We ran PBEsol+DMFT on SrRu2S4O2 in #5 (+2% isotropic strain within the (001) plane) and found that its largest lasting magnetic moment of any d shell in the paramagnetic regime is 0.231 μ_B, its largest instantaneous d-electron local moment is 1.659 μ_B and its mass enhancement m*/m is 1.187.